Calculated properties

Task: estimate the mBEEF result for neutral Mn$_{i}$ in Fe1 Ge3 Mn4 (space group P$\bar{3}$1m) (relative to the pure elements, supercell of 32 atoms) (remark: doubtful: it includes the strain energy of another functional's geometry).
Answer: formation energy 2.10 eV